compound	symmetry	case	theory	formation enthalpy [eV]
ZrAlB4	Pmmm	neutral zirconium vacancy (V_Zr), pure-element reservoirs, 24-atom supercell	GGA-PBE	3.42